## Ba₄Ca₃MgGe₄ (space group Pm)
DFT-LDA results
remark: doubtful: it includes the strain energy of another functional's geometry
enthalpy of mixing ΔH_mix from the Pnma end members BaCaGe and BaMgGe: 2.850 meV per atom